Simulation summary

PBE gives BiSbSe₃ (Pmc2₁) (remark: doubtful) an electron effective mass of 0.25 m_0.

LAK predicts that Ag₂TaSbO₆ (R3̄) (+5.4% shear strain between [1-100] and [0001]) (remark: doubtful) has an electron effective mass of 0.45 m_0.

r2SCAN+rVV10 gives MnNiC₂O₆ (R3̄) (remark: doubtful) an electron effective mass of 4.34 m_0.

PBEsol gives a nanosheet of YInTe₂Cl₂ an electron effective mass of 0.73 m_0.

PBE predicts that Sr2ZrTiO6 (P4/mmm) (remark: doubtful) has an electron effective mass of 0.70 m_0.

PW91 gives ordered CdSe₀.₂₅Te₀.₇₅ (Cm) (-2.4% biaxial strain in the (100) plane) an electron effective mass of 0.06 m_0.

LDA gives SrAl₂HfO₆ (R32) an electron effective mass of 0.68 m_0.

r2SCAN+rVV10 predicts that WSe₃ (P4/ncc) (-1% biaxial strain in the (001) plane) has an electron effective mass of 0.32 m_0.

PBE gives Sc2Ge2Te5 (P-3m1) an electron effective mass of 0.49 m_0.

PBE gives Na₃CaYSe₄ (P4̄3m) an electron effective mass of 0.38 m_0.

r2SCAN gives Al₃As₂Sb (Cm) (remark: doubtful) an electron effective mass of 0.33 m_0.

PBE gives Ga₂AlAs₃ (Cm) an electron effective mass of 0.04 m_0.

PBEsol predicts that LaScO3 (P3m1) (at 4 GPa) has an electron effective mass of 1.02 m_0.

r2SCAN predicts that SnCSi₂O₈ (C2) has an electron effective mass of 0.65 m_0.

PBE gives CuAlF4 (Cmmm) an electron effective mass of 0.65 m_0.

PBE gives CaCuF₄ (I4/mcm) (on the lattice of CaFeF4) an electron effective mass of 3.19 m_0.

LDA gives YSeH (P-6m2) (+1% biaxial strain in the (0001) plane) an electron effective mass of 0.27 m_0.

PBEsol gives Sc₂In₃AlN₆ (Pm) an electron effective mass of 0.42 m_0.

PBE predicts that P2Se5 (Fdd2) has an electron effective mass of 0.56 m_0.

PBEsol gives GeZr₂O₆ (C222) an electron effective mass of 0.77 m_0.

PBEsol predicts that SiO₂ (P6₂22) has an electron effective mass of 0.52 m_0. Experiment gives SiO2 (amorphous) an electron mass of 0.5 m_e (film, tunnelling effective mass, thermally grown thin oxide, Fowler-Nordheim tunnelling).

PW91 gives hexagonal La₂O₂S (P3̄m1) (remark: doubtful) an electron effective mass of 1.04 m_0.

LAK predicts that In₄BP₅ (Cm) has an electron effective mass of 0.35 m_0.

PBE predicts that HfGeSi₄N₈ (Pm) (-1.2% biaxial strain in the (001) plane) has an electron effective mass of 1.38 m_0.